Calculated properties

Crystal; Space group; Case; Theory; Remark; Result
ThC2; P3121; wavelength: 633, thickness: 10; r²SCAN+rVV10, for the best-conducting or the mean polarisation; above a zero of ε1 at 3.18 eV that is too damped to count; energy ħω_pl of the lowest plasma resonance (highest-conductivity or mean polarisation) 16.19 eV
PbLi2Ge; Fm-3m; -; r²SCAN+rVV10; -; volume per atom 18 Å³/atom
PbMgCa; P4/nmm; temperature: 300; DFT-PBE; -; intrinsic Seebeck coefficient S at room temperature (consensus of both scattering models) 0 μV/K
portlandite CaO2H2; -; -; an optimally tuned hybrid; -; calculated VBM–CBM gap 8.2 eV